{"formula": "hexagonal Re4ScU", "sg": "P63mc", "xc": "DFT (PBEsol)", "remark": "doubtful: the cell and its end members may not have kept one structure", "ΔE_mix vs. P63/mmc URe2 and P63/mmc ScRe2 [meV atom⁻¹]": 93.28}